First-principles data

With G0W0 with spin-orbit coupling, we obtain for Ge<sub>5</sub>H<sub>2</sub>I<sub>2</sub> in P-3m1, #164 a calculated VBM–CBM gap of 1.29 eV.

With r²SCAN, we obtain for Ni2AlSi in P63/mmc a volume of 12.0 A^3/atom.

Calculations on OsTaSb in F-43m, #216 with r2SCAN, at 300 K with vibrations yield a r2SCAN volume at room temperature including vibrational effects of 19.90 A^3/atom.

With GGA-PBEsol, we obtain for Ta3GaB4 in P-6m2 a ρ<sub>el</sub>-ph (T = 300 K, lowest-resistivity direction) of 8.46 micro-ohm cm, a ratio of the largest to the smallest principal resistivity of 3.56, a ρ<sub>ph</sub>(77 K) from Ziman's resistivity formula of 1.37 micro-ohm cm, a temperature coefficient of resistivity (TCR) due to electron-phonon scattering at room temperature of 0.43 % per K, a τ<sub>Drude</sub>(300 K) of 12.6 fs and a PBEsol plasma energy of 5.92 eV.

With HSE, we obtain for AuKRb<sub>3</sub>Cl<sub>3</sub> in Amm2, #38 a calculated VBM–CBM gap of 2.69 eV.

With r2SCAN, averaged at 300 K, we obtain for cadmium orthoborate in C2/m, #12 an average effective mass of holes of 1.95 m0.

Calculations on AgZn2InS4 in Pmn21 with r²SCAN yield a ρ of 4.56 g/cc, a signed distance to the hull of all other phases (positive above) of 14 meV atom⁻¹ and an E<sub>coh</sub> of 3.27 eV atom⁻¹.

Calculations on LiNiN in P-6m2 with GGA-PBE yield a ρ of 3.38 g/cc, a signed distance to the hull of all other phases (positive above) of 212 meV atom⁻¹, an E<sub>coh</sub> of 3.94 eV atom⁻¹ and a total DOS at the Fermi energy of 0.50 per eV per atom.